{"formula": "tetragonal CuPt3Y2Si4", "sg": "P-4m2", "xc": "r²SCAN", "4d orbital population per Y atom (occupied states)": 2.2, "occupied Y 4d band center relative to the Fermi level [eV]": -2.84, "5d orbital population per Pt atom (occupied states)": 8.9, "occupied Pt 5d band center relative to the Fermi level [eV]": -4.69, "3d orbital population per Cu atom (occupied states)": 9.7, "occupied Cu 3d band center relative to the Fermi level [eV]": -3.52}
{"formula": "Au2GaSb", "sg": "R3m", "xc": "r²SCAN", "5s orbital population per Sb atom (occupied states)": 1.8, "occupied Sb 5s band center relative to the Fermi level [eV]": -9.21, "5p orbital population per Sb atom (occupied states)": 3.3, "occupied Sb 5p band center relative to the Fermi level [eV]": -3.43}
{"formula": "tetragonal Ni14WTi", "sg": "P4/mmm", "xc": "r²SCAN", "3d orbital population per Ti atom (occupied states)": 3.0, "occupied Ti 3d band center relative to the Fermi level [eV]": -2.91, "5d orbital population per W atom (occupied states)": 5.1, "occupied W 5d band center relative to the Fermi level [eV]": -3.86, "3d orbital population per Ni atom (occupied states)": 8.8, "occupied Ni 3d band center relative to the Fermi level [eV]": -2.22}
{"formula": "La2YAs3", "sg": "P-3m1", "xc": "r²SCAN+rVV10", "5d orbital population per La atom (occupied states)": 1.9, "4f orbital population per La atom (occupied states)": 0.2, "occupied La 4f band center relative to the Fermi level [eV]": -1.27, "4d orbital population per Y atom (occupied states)": 1.8, "4s orbital population per As atom (occupied states)": 1.5, "occupied As 4s band center relative to the Fermi level [eV]": -9.77}
{"formula": "Ti4SnSb2", "sg": "I-42d", "xc": "r²SCAN", "5s orbital population per Sb atom (occupied states)": 1.5, "occupied Sb 5s band center relative to the Fermi level [eV]": -10.42, "5p orbital population per Sb atom (occupied states)": 3.8, "occupied Sb 5p band center relative to the Fermi level [eV]": -3.78}
{"formula": "hexagonal Bi2ZnY6", "sg": "P-62m", "xc": "r²SCAN+rVV10", "4d orbital population per Y atom (occupied states)": 2.2, "occupied Y 4d band center relative to the Fermi level [eV]": -1.68, "3d orbital population per Zn atom (occupied states)": 9.9, "occupied Zn 3d band center relative to the Fermi level [eV]": -7.00, "6s orbital population per Bi atom (occupied states)": 1.6, "occupied Bi 6s band center relative to the Fermi level [eV]": -11.55}
{"formula": "RbK5Bi2", "sg": "P3m1", "xc": "r²SCAN+rVV10", "4p orbital population per Rb atom (occupied states)": 6.0, "band center ε_4p − E_VBM of occupied Rb states [eV]": -12.15, "3p orbital population per K atom (occupied states)": 6.0, "band center ε_3p − E_VBM of occupied K states [eV]": -14.87, "6s orbital population per Bi atom (occupied states)": 1.8, "band center ε_6s − E_VBM of occupied Bi states [eV]": -8.97}
{"formula": "monoclinic UThNa2N4", "sg": "P2/m", "xc": "r²SCAN", "6d orbital population per Th atom (occupied states)": 1.8, "band center ε_6d − E_VBM of occupied Th states [eV]": -2.50, "5f orbital population per Th atom (occupied states)": 0.7, "band center ε_5f − E_VBM of occupied Th states [eV]": -1.42, "6d orbital population per U atom (occupied states)": 2.0, "band center ε_6d − E_VBM of occupied U states [eV]": -2.72}